## Σ59 (553)[1-10] symmetric tilt grain boundary in rock-salt TiN
r2SCAN results
shortest nitrogen-nitrogen distance: 2.49 angstrom
nearest-neighbour N–Ti spacing (minimum): 1.94 angstrom
shortest titanium-titanium distance: 2.71 angstrom